According to PBE+D3(BJ), PbZnSiS4 in R3m has a density ρ of 4.583 g/cm^3, an average nearest-neighbor distance ⟨dNN⟩ of 2.414 Å, a lattice parameter a of 3.547 Å, a c-axis length of 42.80 Å and an average Si-site bond length (6 nearest neighbors) of 2.400 Å.

According to LDA, tetragonal O3PbSn in P4mm has a density ρ of 9.270 g/cm^3, an average nearest-neighbor distance ⟨dNN⟩ of 2.120 Å, a lattice parameter a of 4.042 Å, a c-axis length of 4.099 Å and an average Sn-site bond length (5 nearest neighbors) of 2.028 Å. Measurements on O3PbSn (phase not stated) find a density of 8.1 g/cm³.

At the PBEsol level, monoclinic GaLi2O4V in C2/m shows a density ρ of 4.666 g/cm^3, an average nearest-neighbor distance ⟨dNN⟩ of 2.021 Å, a lattice parameter a of 9.740 Å, a b of 2.866 Å, a c-axis length of 5.131 Å and a conventional-cell β of 99.39 deg.

According to PBEsol, B2 AlNi (under uniaxial strain of +1.2% in the [001] direction) has a density ρ of 6.049 g/cm^3, an average nearest-neighbor distance ⟨dNN⟩ of 2.481 Å, a shortest Al nearest-neighbour distance of 2.481 Å, a distance from aluminum to the furthest atom in its first coordination sphere of 2.481 Å and an average strain perpendicular to the loading direction of -0.418 %. Experiment gives unstrained AlNi (B2, Pm-3m) a density of 5.9 g/cm³ (approximate).

According to PBEsol, monoclinic Al2As2PSb in Cm has a density ρ of 3.962 g/cm^3, an average nearest-neighbor distance ⟨dNN⟩ of 2.435 Å, a lattice parameter a of 13.10 Å, a b of 3.948 Å, a c-axis length of 6.048 Å and a conventional-cell β of 107.2 deg.

According to PBE, cubic GeSi7 in P-43m ((001)-plane biaxial strain: -2.4%) has a density ρ of 2.759 g/cm^3, an average nearest-neighbor distance ⟨dNN⟩ of 2.357 Å, a shortest Si nearest-neighbour distance of 2.352 Å, a distance from silicon to the furthest atom in its first coordination sphere of 2.391 Å and an εzz (z normal to the (001) plane) of 1.773 %.

According to PBE, cubic FeNi in Pm-3m has a density ρ of 8.206 g/cm^3, an average nearest-neighbor distance ⟨dNN⟩ of 2.469 Å, a lattice parameter a of 2.851 Å and an average Ni-site bond length (8 nearest neighbors) of 2.469 Å. As measured, FeNi (tetrataenite, P4/mmm) has a density of 8.28 g/cm³.

According to PBEsol, trigonal Hg3S2Te in P3m1 has a density ρ of 7.735 g/cm^3, an average nearest-neighbor distance ⟨dNN⟩ of 2.586 Å, a lattice parameter a of 4.304 Å, a c-axis length of 10.62 Å and an average Hg-site bond length (4 nearest neighbors) of 2.648 Å.